Calculated properties

HSE06 predicts that Sn2PbSi (C2) (on the lattice of Sn2GeSi) (remark: doubtful) has a calculated lowest direct bandgap of 0.443 eV.